Simulation summary

- adsorbed CH4 on alpha-quartz SiO2(0001), 9.7 geminal SiOH/nm², molecular adsorption, coverage 0.70 nm⁻²: r²SCAN+rVV10 E_def(surface) 0.00 eV, adsorbate deformation energy 0.00 eV, ΔE_int of the deformed adsorbate and slab -0.16 eV, nonlocal correlation contribution to the adsorption energy (dispersion) -0.10 eV, zero-point vibrational energy difference upon adsorption 0.03 eV, highest adsorbate harmonic frequency 3151 cm⁻¹
- SiF4 on Si(100)-(2×1) bearing a NH2–H pair on every dimer in the same-side (non-alternating) arrangement along the row, molecular adsorption, coverage 0.85 nm⁻²: r²SCAN+rVV10 E_def(surface) 0.26 eV, adsorbate deformation energy 1.32 eV, ΔE_int of the deformed adsorbate and slab -2.24 eV, nonlocal correlation contribution to the adsorption energy (dispersion) -0.25 eV, zero-point vibrational energy difference upon adsorption 0.02 eV, highest adsorbate harmonic frequency 944 cm⁻¹